Formula  Symmetry  Theory  High-frequency relative permittivity
RbNbOCl₄  C2, #5  r2SCAN  3.38